DFT results

With r2SCAN, we obtain for the (010) surface of TaW6 (Fmmm) (9.0 Å film) a mean distance to the nearest neighbour of 2.701 Å, a distance between the film's outermost nuclei of 6.966 Å and a shortest distance between two atoms of 2.676 Å.
With PBEsol, we obtain for TiTa₂NbO₈ (010) (Imm2) (film 3.4 angstroms in thickness) a mean distance to the nearest neighbour of 1.949 Å, a distance between the film's outermost nuclei of 2.549 Å and a shortest distance between two atoms of 1.946 Å.
Calculations on ordered Na₀.₇₅Li₀.₂₅S (112̄0) (P6̄m2) (film 10.8 angstroms in thickness) with PBEsol yield a mean distance to the nearest neighbour of 2.421 Å, a distance between the film's outermost nuclei of 9.017 Å and a shortest distance between two atoms of 2.145 Å.
With PBEsol, we obtain for vanadium monoselenide (101̄0) (P6₃/mmc) (film 15.8 angstroms in thickness) a mean distance to the nearest neighbour of 2.509 Å, a distance between the film's outermost nuclei of 14.67 Å and a shortest distance between two atoms of 2.439 Å.
Calculations on L10 NiPt (110) (film 7.7 angstroms in thickness) with PBE yield a mean distance to the nearest neighbour of 2.592 Å, a distance between the film's outermost nuclei of 5.699 Å and a shortest distance between two atoms of 2.579 Å.
With PBE+D3(BJ), we obtain for an ultrathin sheet of BiSbTe₃ (C2/m) (2 monolayers) a mean distance to the nearest neighbour of 3.033 Å, a height between the outermost atoms of 17.56 Å and a mean spacing of the layers of 10.09 Å.
Calculations on an ultrathin sheet of Hf₂TiSe₆ (R3̄) (1 ML) with PBE+D3(BJ) yield a mean distance to the nearest neighbour of 2.602 Å, a height between the outermost atoms of 3.155 Å and a lattice constant a of 6.336 Å.
Calculations on AlYO₃ (112̄0) (P3m1) (film 5.0 angstroms in thickness) with LDA yield a mean distance to the nearest neighbour of 1.831 Å, a distance between the film's outermost nuclei of 5.196 Å and a shortest distance between two atoms of 1.686 Å.